First-principles data

We ran GGA-PBEsol on a neutral Ge vacancy (next to 1 C) in Ge3SiC (C2/m) (30-atom cell, from the pure elements) and found that its formation energy is 1.4 eV.
We ran HSE06+D3(BJ) on a neutral vacancy on the Se sublattice (site 3 of 3) in ordered Hf0.5Zr0.5S0.5Se1.5 (P2/m) (24-atom cell, chemical potentials of the pure elements) (remark: doubtful: it includes the strain energy of another functional's geometry) and found that its formation energy is 4.3 eV.
We ran PET-OMat-S (machine-learned potential) on neutral H at an interstitial site in SnSi5C6 (P-4m2) (48-atom cell, chemical potentials of the pure elements) and found that its formation energy is 1.3 eV.
We ran DFT-LDA on the neutral Zn self-interstitial in ZnSbI (Cmcm) (30-atom cell, chemical potentials of the pure elements) (remark: doubtful: it includes the strain energy of another functional's geometry) and found that its formation energy is 1.3 eV.
When the neutral Ga self-interstitial in TaZn2Ga4 (I4/mmm) (28-atom cell, chemical potentials of the pure elements) is calculated with GGA-PBEsol (remark: doubtful), the formation energy is 0.7 eV.
We ran DFT-LDA on neutral H at an interstitial site in PtPd3In4 (R-3m) (32-atom cell, chemical potentials of the pure elements) (remark: doubtful: it includes the strain energy of another functional's geometry) and found that its formation energy is 0.2 eV.
We ran r2SCAN+D3(BJ)-ATM on a neutral N vacancy in NbMo3C2N2 (P-6m2) (32-atom cell, from the pure elements) and found that its formation energy is 3.4 eV.
When a neutral Al-on-P antisite (site 2 of 3) in Al7P6As (Imm2) (28-atom cell, from the pure elements) is calculated with r²SCAN, the formation energy is 4.7 eV.
When a neutral vacancy on the Nb sublattice in Nb6RuAu (Pm-3) (32-atom cell, chemical potentials of the pure elements) is calculated with PET-OMat-S (machine-learned potential), the formation energy is 2.6 eV.
We ran GGA-PBEsol on a neutral vacancy on the N sublattice (site 1 of 4) in Al3N2As (P3m1) (48-atom cell, chemical potentials of the pure elements) and found that its formation energy is 3.0 eV.
When the neutral Si self-interstitial in Sr2Zn3Ga4Si (P-4m2) (30-atom cell, chemical potentials of the pure elements) is calculated with r2SCAN+rVV10, the formation energy is 2.4 eV.
When a neutral vacancy on the Ir sublattice (next to 10 Ir and 2 Pt) in Ir7Pt (Fm-3m) (32-atom supercell, Ir-rich conditions) is calculated with PET-OMAD-S (machine-learned potential), the formation energy is 1.5 eV.